Computed values

an isolated pair of neutral Ti and Au atoms (lowest electronic state found, relative to the separate atoms) was studied in scalar-relativistic ωB97M-V (remark: not checked against measurements), where its pair interaction energy at an interatomic distance of 1.3 Å equals 39.95 eV, its pair interaction energy at an interatomic distance of 1.4 Å equals 25.54 eV, its pair interaction energy at an interatomic distance of 1.5 Å equals 16.19 eV, its pair interaction energy at an interatomic distance of 1.6 Å equals 9.997 eV, its pair interaction energy at an interatomic distance of 1.8 Å equals 3.207 eV and its pair interaction energy at an interatomic distance of 2 Å equals -0.049 eV.

an isolated pair of neutral Br and Tc atoms (lowest electronic state found, relative to the separate atoms) was studied in scalar-relativistic ωB97M-V (remark: not checked against measurements), where its pair interaction energy at an interatomic distance of 0.7 Å equals 716.4 eV, its pair interaction energy at an interatomic distance of 0.8 Å equals 446.0 eV, its pair interaction energy at an interatomic distance of 0.9 Å equals 284.0 eV, its pair interaction energy at an interatomic distance of 1 Å equals 181.3 eV, its pair interaction energy at an interatomic distance of 1.1 Å equals 115.7 eV and its pair interaction energy at an interatomic distance of 1.2 Å equals 73.69 eV.

Within scalar-relativistic PBE0, a neutral Na atom interacting with a neutral V atom in vacuum (lowest electronic state found, relative to the separate atoms) (remark: not checked against measurements) is found to have a pair interaction energy at an interatomic distance of 0.15 Å of 8952.3 eV, a pair interaction energy at an interatomic distance of 0.2 Å of 5115.3 eV, a pair interaction energy at an interatomic distance of 0.25 Å of 3198.6 eV, a pair interaction energy at an interatomic distance of 0.3 Å of 2157.5 eV, a pair interaction energy at an interatomic distance of 0.35 Å of 1532.3 eV and a pair interaction energy at an interatomic distance of 0.4 Å of 1079.4 eV.

a neutral Mo atom interacting with a neutral Re atom in vacuum (lowest electronic state found, relative to the separate atoms) was studied in scalar-relativistic CCSD(T) (remark: not checked against measurements; lacks spin-orbit coupling, which matters here), where its pair interaction energy at an interatomic distance of 1.8 Å equals -1.643 eV and its pair interaction energy at an interatomic distance of 2 Å equals -2.641 eV.